At the r²SCAN+rVV10 level, MgSe₂ (C2/m) shows a distance to the next valence band of 0.59 eV.
At the r²SCAN level, HfPN₃ (C2/c) shows a distance to the next valence band of 0.13 eV.